DFT results

MS2 run on T2-Ta5B2Si finished: average DOS within approximately ±0.4 eV of the Fermi level = 0.342 states/eV per atom
PBEsol run on Ba2LaAg3O7 (Pmmm) finished: average DOS within approximately ±0.4 eV of the Fermi level = 0.203 states/eV per atom
PBE run on Fe8Co5Pd3 (Cmm2), +1.5% biaxial strain in the (001) plane finished: average DOS within approximately ±0.4 eV of the Fermi level = 0.845 states/eV per atom, near-E_F spin polarization = -64.22 %, highest spin magnetic moment among all atomic sites = 2.899 μB, energy difference ΔE with respect to the unstrained lattice = 4.454 meV/atom, direction-averaged in-plane stress σ_ip (positive for tension) = 3.821 GPa
PBE+D3(BJ) run on NbSSe (P3m1) (remark: doubtful) finished: average DOS within approximately ±0.4 eV of the Fermi level = 0.695 states/eV per atom